Relaxed structures from a DFT study of these cases:
- N on O's site with added H near the interface of amorphous HfO2 on amorphous In3GaZn2O8
- N on O's site near the interface of amorphous HfO2 on amorphous In3GaZn2O8

They can include metastable forms and reference structures, such as a clean host or a free molecule. Learned potentials proposed many of the starting structures, and made any amorphous part.

A periodic cell (Ga10HHf40In30NO159Zn20, charge +2), relaxed in r2SCAN:
261
Lattice="11 0 0 0 11 0 0 0 26.6804" pbc="T T T"
In 1.706 9.234 0.244
O 4.339 5.801 0.339
O 5.069 10.935 0.471
Ga 0.812 4.063 0.727
O 3.454 8.268 0.738
In 9.614 1.813 0.927
O 10.475 5.369 0.918
Zn 5.001 1.746 1.059
O 0.409 7.748 1.124
O 7.01 5.336 1.413
Zn 6.904 7.401 1.424
O 7.39 9.642 1.48
O 8.856 7.334 1.655
In 9.592 9.374 1.775
In 1.841 0.923 1.95
O 0.559 2.596 1.913
O 0.67 10.181 1.895
Zn 5.715 4.061 2.013
O 1.929 5.036 1.955
In 4.835 9.48 1.953
In 3.623 6.52 2.119
Zn 7.198 0.414 2.243
In 8.85 5.214 2.341
O 9.224 0.383 2.443
O 3.526 2.105 2.406
O 6.377 2.232 2.447
Ga 0.703 6.411 2.4
O 9.12 3.163 2.796
O 5.372 7.597 2.771
O 3.091 10.383 2.934
Zn 3.008 3.78 3.217
O 2.072 7.287 3.345
O 4.611 4.963 3.366
O 5.732 10.683 3.531
O 10.501 5.835 3.673
In 1.506 9.214 3.679
Zn 4.197 0.843 3.814
Zn 7.62 2.458 3.894
O 10.248 9.064 3.909
In 10.964 3.367 3.981
O 0.649 1.254 4.28
O 7.917 5.554 4.293
In 9.91 0.112 4.465
In 5.798 6.446 4.573
In 9.225 7.334 4.618
O 1.856 3.878 4.743
O 7.957 0.646 4.847
O 7.259 8.001 4.904
In 6.576 9.854 5.244
O 3.477 1.28 5.504
O 7.028 3.058 5.669
O 9.787 3.584 5.715
O 3.876 6.857 5.672
O 1.828 9.315 5.763
Ga 8.103 4.574 5.889
In 2.633 5.204 6.113
In 1.522 1.024 6.202
O 6.322 5.437 6.374
O 4.738 9.629 6.418
O 9.933 7.749 6.544
Ga 3.318 8.41 6.491
O 10.6 10.978 6.521
In 7.638 1.343 6.811
Zn 5.462 3.54 6.85
Ga 4.259 0.362 6.897
Zn 0.246 9.107 6.923
O 7.423 10.274 7.112
O 0.991 5.44 7.338
O 5.593 1.492 7.378
O 3.811 4.238 7.498
O 8.768 5.128 7.626
In 10.646 3.88 7.656
O 2.751 0.271 7.933
O 0.816 2.139 7.931
Zn 6.183 6.238 8.013
Ga 9.219 6.903 7.957
O 8.883 2.154 8.216
O 2.773 8.015 8.226
In 10.327 0.569 8.56
O 7.591 7.456 8.694
Zn 1.503 6.593 8.784
O 6.194 3.706 8.875
O 0.437 9.659 8.867
In 7.028 9.492 8.959
Zn 5.659 1.799 9.341
O 10.563 7.03 9.306
Zn 2.111 1.901 9.39
In 8.121 3.728 9.53
In 2.486 9.809 9.477
O 9.002 10.032 9.543
In 4.212 4.433 9.587
O 5.343 6.313 9.712
O 10.164 4.231 9.813
O 3.945 2.388 9.898
O 6.525 0.271 9.994
O 2.617 5.731 10.186
Ga 10.311 8.82 10.187
O 4.463 9.405 10.204
O 10.322 1.166 10.554
In 3.839 7.434 10.716
O 2.262 0.42 10.796
Ga 9.887 5.916 10.799
In 6.966 7.008 11.046
In 8.401 0.405 11.077
O 1.644 3.005 11.145
O 8.057 5.28 11.091
O 1.994 8.324 11.052
O 7.786 2.425 11.214
O 9.16 7.635 11.249
O 6.857 9.029 11.161
Ga 5.492 10.311 11.485
In 10.664 2.982 11.71
Zn 0.685 0.291 11.844
O 10.728 9.574 11.924
In 3.519 1.924 11.961
O 4.003 4.123 12.034
In 2.007 4.868 12.081
O 10.907 5.349 12.2
O 5.409 1.004 12.338
N 8.618 2.884 12.317
O 5.136 6.856 12.398
H 8.582 2.153 13.025
Zn 8.041 4.596 13.02
In 1.211 8.337 12.95
In 8.986 8.775 13.042
O 8.007 10.711 12.987
O 10.844 1.347 13.206
Ga 4.874 5.187 13.226
O 2.15 6.472 13.51
O 5.129 9.822 13.451
O 2.633 1.015 13.617
O 6.351 4.309 13.769
O 1.132 3.866 13.901
O 7.603 7.485 13.856
Zn 5.785 8.047 13.928
O 10.539 7.601 13.983
Hf 6.296 0.433 14.227
Hf 0.097 5.672 14.449
Zn 3.39 10.383 14.383
O 9.258 4.763 14.477
Hf 1.163 2.011 14.722
O 2.25 8.794 14.716
Zn 9.785 0.654 14.811
O 4.265 5.335 14.979
O 5.235 1.994 15.083
O 8.021 0.454 15.39
Hf 3.099 6.983 15.429
O 0.48 10.931 15.429
Zn 8.311 6.737 15.51
O 4.879 7.995 15.629
O 10.383 2.433 15.658
Hf 5.828 3.955 15.751
O 1.525 5.824 15.997
O 5.706 10.714 16.052
O 2.459 2.43 16.227
O 7.504 2.862 16.346
O 10.049 6.032 16.329
O 3.076 10.78 16.312
Hf 9.274 3.937 16.443
O 6.965 5.494 16.374
Hf 1.367 9.75 16.731
Hf 4.31 1.275 16.819
O 7.659 8.005 16.958
Hf 5.802 8.95 17.173
Hf 7.806 0.998 17.33
O 4.669 3.468 17.326
O 2.512 7.861 17.321
O 10.816 8.339 17.408
O 0.112 4.107 17.627
O 9.486 10.729 17.648
Hf 0.63 6.461 17.744
Hf 1.997 3.353 17.927
O 5.932 1.304 18.248
O 8.613 4.663 18.232
O 9.226 2.103 18.277
Hf 7.072 6.04 18.345
Hf 9.027 8.848 18.305
O 5.307 7.393 18.391
O 4.494 9.9 18.517
O 7.208 10.07 18.462
O 1.293 10.687 18.51
O 3.362 1.92 18.668
O 2.185 5.184 18.777
O 0.894 2.145 19.142
Hf 10.476 0.576 19.251
Hf 5.232 3.025 19.424
O 5.985 4.839 19.36
Hf 3.608 8.149 19.369
Hf 10.039 3.688 19.458
O 10.668 5.872 19.537
O 8.348 7.222 19.458
O 1.472 7.711 19.738
O 10.001 9.508 19.988
Hf 5.896 10.709 20.013
Hf 2.504 0.688 20.085
O 6.827 2.432 20.464
O 4.522 1.046 20.709
O 9.815 1.946 20.72
Hf 1.522 5.777 20.679
O 3.622 6.607 20.693
O 2.719 9.706 20.725
O 8.706 4.523 20.752
O 5.096 9.044 20.895
O 0.641 0.19 21.019
O 4.302 3.693 21.149
O 0.479 3.992 21.061
Hf 9.284 6.37 21.142
Hf 0.7 9.082 21.186
O 7.34 10.669 21.354
O 2.306 1.931 21.721
O 0.096 6.975 21.901
Hf 7.471 3.469 21.966
Hf 0.317 2.141 22.083
O 7.995 7.627 22.067
Hf 4.401 5.485 22.233
O 6.415 5.197 22.383
O 2.263 5.616 22.565
Hf 3.904 9.115 22.565
Hf 8.205 9.536 22.639
Hf 4.151 2.147 22.651
O 1.959 8.546 22.81
O 10.22 9.396 22.786
O 4.185 0.014 23.097
O 8.863 5.411 23.103
O 6.198 2.345 23.243
O 8.909 2.619 23.244
O 4.825 7.367 23.275
O 0.615 0.659 23.729
O 4.06 4.038 23.656
O 0.445 3.24 23.819
Hf 7.239 6.606 23.78
Hf 1.343 6.861 23.832
O 8.625 10.917 24.234
O 7.272 8.665 24.252
Hf 9.73 4.191 24.512
Hf 7.551 1.684 24.643
O 3.237 1.826 24.575
Hf 10.508 10.238 24.68
O 3.705 9.174 24.844
O 6.125 0.202 24.907
O 10.92 5.899 24.918
O 5.741 5.787 24.991
O 2.801 6.283 25.064
Hf 4.115 0.085 25.227
O 0.57 8.486 25.238
Hf 1.182 1.883 25.265
O 8.038 3.493 25.465
O 8.367 6.281 25.519
Hf 3.85 4.354 25.623
Hf 4.484 7.387 25.589
Hf 7.265 9.888 26.067
O 10.849 0.553 26.2
O 10.588 3.11 26.189
Zn 6.883 4.804 26.248
O 9.275 9.134 26.224
O 2.162 3.509 26.275
Hf 10.021 7.095 26.359
O 2.386 0.293 26.508
O 6.04 8.28 26.549
O 7.924 0.947 26.618
O 5.238 3.31 26.662

A periodic cell (Ga10HHf40In30NO159Zn20), relaxed in r2SCAN:
261
Lattice="11 0 0 0 11 0 0 0 26.6804" pbc="T T T"
O 4.343 5.728 0.329
In 1.719 9.246 0.271
O 5.062 0.001 0.511
Ga 0.833 4.078 0.745
O 3.468 8.25 0.721
O 10.501 5.389 0.915
In 9.62 1.831 0.951
Zn 5.052 1.869 1.066
O 0.394 7.781 1.133
O 6.99 5.291 1.427
Zn 6.894 7.38 1.419
O 7.406 9.646 1.475
O 8.842 7.332 1.582
In 9.599 9.382 1.792
O 0.561 2.613 1.913
O 0.683 10.212 1.902
In 1.857 0.955 1.988
O 1.929 5.044 1.988
In 4.856 9.495 1.953
In 3.643 6.495 2.105
Zn 7.205 0.412 2.268
In 8.867 5.262 2.337
O 3.549 2.164 2.392
Zn 5.9 4.111 2.446
Ga 0.716 6.445 2.41
O 9.216 0.402 2.474
O 6.397 2.264 2.506
O 9.119 3.197 2.766
O 5.373 7.597 2.754
O 3.115 10.404 2.913
Zn 3.002 3.787 3.302
O 2.101 7.332 3.292
O 4.578 5.008 3.466
O 5.775 10.698 3.537
O 10.495 5.898 3.675
In 1.525 9.244 3.697
Zn 4.245 0.863 3.784
O 10.244 9.077 3.883
Zn 7.722 2.432 3.958
In 10.949 3.4 3.994
O 0.651 1.29 4.243
O 7.871 5.622 4.236
In 9.925 0.118 4.506
In 5.747 6.576 4.657
In 9.22 7.369 4.681
O 1.825 3.915 4.8
O 7.985 0.69 4.937
O 7.261 8.091 4.877
In 6.622 9.939 5.331
O 3.443 1.366 5.412
O 7.011 3.105 5.66
O 9.744 3.627 5.672
O 3.815 6.896 5.663
O 1.829 9.275 5.747
Ga 8.051 4.659 5.857
In 1.493 1.256 6.205
In 2.572 5.264 6.21
O 4.703 9.709 6.293
O 6.28 5.512 6.365
O 10.644 0.065 6.505
Ga 3.332 8.45 6.513
O 9.863 7.977 6.551
Ga 4.187 0.415 6.801
In 7.595 1.446 6.93
Zn 5.463 3.609 6.852
Zn 0.305 9.189 6.96
O 7.417 10.376 7.22
O 5.512 1.558 7.348
O 8.784 5.368 7.424
O 0.969 5.558 7.44
O 3.776 4.21 7.486
In 10.514 4.016 7.695
O 2.693 0.356 7.855
O 0.793 2.301 7.905
Ga 9.11 7.104 7.948
O 8.961 2.293 8.181
Zn 6.368 6.08 8.174
O 2.829 8.091 8.254
In 10.282 0.576 8.543
O 6.308 4.071 8.782
O 7.502 7.601 8.755
O 0.487 9.764 8.838
Zn 1.429 6.735 8.946
In 7.01 9.757 9.148
Zn 5.252 1.237 9.276
O 10.393 7.058 9.278
Zn 2.053 1.97 9.354
In 4.288 4.476 9.529
In 2.598 9.825 9.474
O 4.812 10.318 9.639
O 9.065 10.045 9.744
In 7.949 3.39 9.844
O 10.034 4.3 9.778
O 5.245 6.434 9.806
O 7.049 0.94 9.869
O 3.946 2.459 9.882
O 2.62 5.651 10.204
Ga 10.507 8.806 10.256
O 10.531 1.188 10.476
O 2.327 0.471 10.737
O 1.358 8.028 10.688
Ga 9.775 5.931 10.788
In 6.984 7.077 11.004
In 3.713 7.231 11.036
O 1.592 3.004 11.178
O 7.987 5.307 11.18
O 6.593 9.091 11.178
In 8.618 0.568 11.278
O 9.158 7.696 11.332
H 6.085 1.319 11.489
In 10.532 3.03 11.587
Ga 5.08 10.068 11.575
O 3.474 9.14 11.727
Zn 0.772 0.371 11.83
N 8.434 2.633 11.769
In 3.441 2.004 11.909
O 4.016 4.108 12.097
In 1.98 4.84 12.088
O 10.815 9.689 12.07
O 5.457 0.966 12.163
O 10.861 5.306 12.19
O 5.328 6.811 12.522
In 1.371 8.374 12.789
Zn 8.052 4.098 12.928
In 9.137 8.787 13.119
O 8.07 10.665 13.072
O 10.875 1.466 13.167
O 2.537 6.594 13.232
Ga 4.946 5.154 13.263
O 2.679 1.05 13.59
O 5.223 9.962 13.629
O 6.378 4.185 13.807
O 10.723 7.553 13.91
Zn 5.847 8.103 13.945
O 1.219 3.952 13.957
O 7.691 7.72 14.075
Hf 6.464 0.426 14.309
O 9.179 4.665 14.435
Hf 10.979 5.628 14.382
Zn 3.39 10.392 14.354
Zn 9.824 0.715 14.682
Hf 1.196 2.067 14.69
O 2.248 8.801 14.702
O 4.31 5.322 15.021
O 5.253 1.937 15.083
Hf 3.139 7.007 15.355
O 0.522 10.975 15.417
O 8.154 0.399 15.457
Zn 8.28 6.701 15.542
O 4.902 8.029 15.648
O 10.435 2.454 15.651
Hf 5.834 3.92 15.763
O 1.493 5.933 15.852
O 2.485 2.395 16.231
O 5.893 10.766 16.18
O 10.011 5.982 16.284
O 3.151 10.738 16.308
O 7.506 2.803 16.363
Hf 9.267 3.892 16.428
O 6.962 5.456 16.4
Hf 1.391 9.751 16.679
Hf 4.364 1.234 16.845
O 7.663 7.945 17.054
Hf 5.836 8.928 17.204
O 4.679 3.418 17.345
O 2.539 7.838 17.31
Hf 7.827 0.936 17.364
O 10.832 8.311 17.386
O 0.151 4.115 17.599
Hf 0.656 6.431 17.669
O 9.514 10.693 17.689
Hf 2.035 3.325 17.92
O 8.636 4.646 18.227
O 5.961 1.283 18.315
O 9.261 2.084 18.273
Hf 9.064 8.814 18.337
Hf 7.095 6.026 18.361
O 5.321 7.383 18.419
O 4.52 9.895 18.534
O 7.25 10.038 18.526
O 1.323 10.675 18.493
O 3.382 1.887 18.678
O 2.203 5.188 18.727
O 0.913 2.141 19.133
Hf 10.512 0.564 19.253
Hf 5.255 3.007 19.444
Hf 10.069 3.684 19.442
O 5.993 4.827 19.364
Hf 3.606 8.147 19.35
O 10.691 5.874 19.514
O 8.363 7.197 19.499
O 1.492 7.721 19.745
O 10.03 9.483 20.011
Hf 5.923 10.7 20.044
Hf 2.527 0.669 20.09
O 6.847 2.443 20.502
Hf 1.54 5.782 20.646
O 4.54 1.04 20.73
O 9.847 1.944 20.723
O 8.735 4.505 20.744
O 3.637 6.59 20.657
O 2.744 9.698 20.734
O 5.121 9.046 20.928
O 0.664 0.181 21.02
O 0.507 3.996 21.046
O 4.294 3.69 21.136
Hf 9.308 6.353 21.15
Hf 0.721 9.073 21.199
O 7.364 10.676 21.387
O 2.317 1.926 21.715
O 0.113 6.981 21.894
Hf 7.502 3.483 21.997
Hf 0.339 2.146 22.089
O 8.039 7.617 22.097
Hf 4.409 5.493 22.208
O 6.421 5.201 22.385
O 2.274 5.641 22.54
Hf 3.924 9.129 22.587
Hf 4.161 2.15 22.652
Hf 8.219 9.531 22.667
O 1.977 8.561 22.827
O 10.233 9.401 22.805
O 4.195 0.031 23.115
O 8.864 5.372 23.092
O 6.198 2.358 23.253
O 8.903 2.612 23.285
O 4.816 7.359 23.279
O 4.043 4.053 23.619
O 0.613 0.671 23.733
O 0.447 3.251 23.819
Hf 7.261 6.59 23.804
Hf 1.356 6.866 23.828
O 7.275 8.652 24.266
O 8.62 10.921 24.259
Hf 9.732 4.201 24.543
O 3.221 1.841 24.562
Hf 7.527 1.705 24.683
Hf 10.513 10.248 24.698
O 6.134 0.188 24.922
O 10.935 5.907 24.91
O 3.755 9.192 24.856
O 5.761 5.784 25.001
O 2.805 6.294 25.055
O 0.587 8.5 25.246
Hf 4.125 0.114 25.258
Hf 1.18 1.891 25.277
O 8.056 3.505 25.502
O 8.4 6.269 25.499
Hf 3.865 4.303 25.591
Hf 4.487 7.371 25.589
Hf 7.279 9.888 26.076
O 10.842 0.568 26.208
O 10.604 3.122 26.198
O 9.288 9.147 26.221
O 5.304 3.136 26.339
O 2.174 3.505 26.29
Zn 6.765 4.681 26.301
Hf 10.029 7.109 26.355
O 2.381 0.304 26.504
O 7.924 0.958 26.647
O 6.039 8.284 26.557

A periodic cell (Ga10HHf40In30NO159Zn20), relaxed in r2SCAN:
261
Lattice="11 0 0 0 11 0 0 0 26.6804" pbc="T T T"
O 4.338 5.729 0.329
In 1.71 9.24 0.268
O 5.051 0.004 0.511
Ga 0.828 4.074 0.747
O 3.462 8.25 0.719
O 10.493 5.382 0.917
In 9.616 1.828 0.959
Zn 5.053 1.87 1.079
O 0.392 7.774 1.129
O 6.993 5.294 1.433
Zn 6.892 7.385 1.429
O 7.403 9.647 1.477
O 8.84 7.331 1.588
In 9.595 9.38 1.799
O 0.566 2.604 1.918
In 4.845 9.496 1.949
O 0.679 10.206 1.901
In 1.862 0.945 1.976
O 1.928 5.044 1.984
In 3.642 6.496 2.107
Zn 7.205 0.418 2.266
In 8.868 5.252 2.35
O 3.549 2.156 2.404
Ga 0.717 6.445 2.41
O 9.215 0.397 2.481
O 6.406 2.269 2.513
Zn 5.908 4.111 2.452
O 9.122 3.187 2.778
O 5.366 7.599 2.757
O 3.106 10.401 2.922
Zn 3.006 3.788 3.296
O 2.1 7.335 3.292
O 4.582 5.008 3.467
O 5.761 10.707 3.52
O 10.493 5.909 3.672
In 1.514 9.243 3.705
Zn 4.222 0.854 3.812
O 10.242 9.078 3.895
Zn 7.717 2.429 3.986
In 10.965 3.379 3.997
O 0.65 1.272 4.269
O 7.877 5.598 4.254
In 9.911 0.115 4.524
In 5.752 6.562 4.659
In 9.22 7.362 4.678
O 1.834 3.932 4.791
O 7.263 8.082 4.84
O 7.975 0.687 4.946
In 6.606 9.927 5.29
O 3.452 1.347 5.453
O 7.036 3.08 5.708
O 9.777 3.657 5.667
O 3.816 6.894 5.671
O 1.816 9.277 5.76
Ga 8.067 4.638 5.882
In 1.5 1.175 6.23
In 2.584 5.253 6.217
O 4.704 9.701 6.298
O 6.297 5.51 6.371
O 10.626 0.038 6.531
Ga 3.327 8.45 6.518
O 9.879 7.914 6.563
Ga 4.211 0.405 6.855
Zn 5.47 3.577 6.867
In 7.589 1.382 6.99
Zn 0.288 9.168 6.981
O 7.438 10.297 7.159
O 5.518 1.551 7.393
O 3.796 4.221 7.501
O 8.786 5.297 7.491
O 0.993 5.515 7.479
In 10.55 3.974 7.691
O 2.697 0.314 7.871
O 0.814 2.254 7.938
Ga 9.118 7.049 7.957
O 9.024 2.316 8.119
Zn 6.326 6.078 8.172
O 2.832 8.076 8.262
In 10.302 0.572 8.58
O 6.296 4.067 8.786
O 7.511 7.562 8.759
O 0.506 9.758 8.859
Zn 1.456 6.716 8.966
In 7 9.707 9.08
O 10.404 7.007 9.287
Zn 5.35 1.264 9.398
Zn 2.096 1.948 9.372
In 2.631 9.81 9.495
O 7.206 0.923 9.583
In 4.288 4.453 9.555
O 4.853 10.331 9.609
In 7.983 3.39 9.73
O 9.079 9.989 9.717
O 10.024 4.225 9.842
O 5.255 6.423 9.821
O 3.964 2.433 9.89
O 2.631 5.634 10.24
Ga 10.526 8.79 10.264
O 10.389 1.221 10.537
O 2.288 0.453 10.738
O 1.337 7.995 10.706
Ga 9.803 5.926 10.795
In 7.001 7.1 10.997
In 3.735 7.209 11.07
In 8.488 0.49 11.211
O 1.612 2.953 11.208
O 8.005 5.314 11.169
O 6.62 9.119 11.152
O 9.185 7.684 11.344
In 10.54 3.031 11.623
Ga 5.109 10.123 11.573
N 8.203 2.614 11.737
O 3.502 9.141 11.674
Zn 0.743 0.406 11.853
In 3.538 1.915 11.935
H 7.233 2.504 12.058
O 4.049 4.067 12.093
In 2.016 4.78 12.117
O 10.832 9.699 12.089
O 5.429 0.894 12.227
O 10.844 5.224 12.202
O 5.363 6.779 12.525
In 1.383 8.373 12.789
Zn 8.128 4.306 12.906
In 9.158 8.789 13.128
O 8.075 10.658 13.057
O 10.794 1.544 13.161
Ga 4.994 5.108 13.245
O 2.534 6.57 13.235
O 2.596 0.989 13.574
O 5.212 9.85 13.68
O 6.435 4.129 13.772
O 10.741 7.524 13.894
O 1.235 3.932 13.982
O 7.728 7.66 14.048
Zn 5.877 8.038 13.984
Hf 6.376 0.401 14.226
Zn 3.389 10.37 14.345
O 9.228 4.626 14.436
Hf 0.016 5.617 14.409
Zn 9.774 0.726 14.679
Hf 1.185 2.037 14.705
O 2.254 8.773 14.704
O 4.335 5.297 14.989
O 5.222 1.935 15.076
O 8.085 0.43 15.411
Hf 3.151 6.983 15.353
O 0.482 10.947 15.374
Zn 8.302 6.713 15.569
O 10.435 2.425 15.683
Hf 5.841 3.902 15.749
O 4.909 7.974 15.677
O 1.514 5.907 15.88
O 2.471 2.401 16.23
O 5.854 10.765 16.18
O 10.023 5.974 16.279
O 3.116 10.746 16.294
O 7.502 2.809 16.371
Hf 9.268 3.877 16.442
O 6.964 5.453 16.383
Hf 1.372 9.746 16.663
Hf 4.354 1.228 16.841
O 7.651 7.952 17.042
Hf 5.82 8.94 17.207
Hf 7.8 0.929 17.33
O 4.694 3.41 17.334
O 2.525 7.841 17.309
O 10.816 8.307 17.379
O 0.139 4.114 17.609
Hf 0.661 6.441 17.688
O 9.49 10.693 17.665
Hf 2.017 3.326 17.921
O 8.627 4.651 18.226
O 5.951 1.28 18.316
O 9.244 2.084 18.264
Hf 9.048 8.816 18.333
Hf 7.079 6.026 18.35
O 5.314 7.391 18.431
O 4.498 9.903 18.532
O 7.234 10.032 18.525
O 1.299 10.677 18.472
O 3.371 1.895 18.675
O 2.197 5.184 18.737
O 0.9 2.136 19.131
Hf 10.492 0.565 19.237
Hf 5.245 3.006 19.439
Hf 10.052 3.68 19.446
O 5.982 4.827 19.357
Hf 3.595 8.148 19.352
O 10.68 5.872 19.516
O 8.35 7.195 19.49
O 1.475 7.714 19.735
O 10.015 9.488 20
Hf 5.912 10.705 20.043
Hf 2.51 0.669 20.081
O 6.831 2.441 20.505
O 4.523 1.04 20.726
O 9.832 1.94 20.718
O 8.719 4.503 20.745
Hf 1.527 5.778 20.654
O 3.62 6.596 20.666
O 2.724 9.697 20.726
O 5.104 9.05 20.924
O 0.648 0.179 21.008
O 0.493 3.991 21.046
O 4.283 3.691 21.135
Hf 9.293 6.352 21.146
Hf 0.706 9.073 21.194
O 7.349 10.675 21.389
O 2.303 1.921 21.711
O 0.1 6.98 21.892
Hf 7.488 3.48 22
Hf 0.325 2.139 22.086
O 8.026 7.616 22.095
Hf 4.397 5.492 22.211
O 6.41 5.2 22.386
O 2.26 5.636 22.546
Hf 4.149 2.147 22.648
Hf 3.911 9.127 22.585
Hf 8.206 9.53 22.669
O 1.964 8.559 22.822
O 10.22 9.402 22.799
O 4.188 0.029 23.112
O 8.856 5.371 23.093
O 6.186 2.356 23.256
O 8.891 2.61 23.285
O 4.806 7.36 23.279
O 4.033 4.051 23.622
O 0.603 0.667 23.729
O 0.434 3.246 23.818
Hf 7.253 6.587 23.805
Hf 1.346 6.866 23.833
O 7.268 8.648 24.269
O 8.611 10.919 24.261
Hf 9.722 4.199 24.545
O 3.21 1.835 24.558
Hf 7.517 1.703 24.686
Hf 10.503 10.245 24.696
O 6.127 0.184 24.923
O 10.926 5.903 24.912
O 3.745 9.191 24.855
O 5.753 5.783 25.001
O 2.797 6.297 25.057
O 0.578 8.498 25.242
Hf 4.119 0.113 25.257
Hf 1.17 1.889 25.273
O 8.046 3.505 25.503
O 8.392 6.264 25.501
Hf 3.86 4.302 25.594
Hf 4.481 7.372 25.589
Hf 7.274 9.885 26.079
O 10.835 0.565 26.206
O 10.597 3.118 26.202
O 9.281 9.143 26.222
O 5.296 3.134 26.345
O 2.168 3.501 26.289
Zn 6.76 4.685 26.307
Hf 10.019 7.104 26.36
O 2.373 0.301 26.504
O 7.918 0.957 26.65
O 6.032 8.284 26.561
